Calculations on ordered InTe0.5Se0.5 in Ima2, No. 46 with HSE06 hybrid DFT (remark: doubtful: the cell and its end members may not have kept one structure) yield an alloy formation enthalpy from the I4/mcm parent compounds InTe and InSe of 9.744 meV/atom.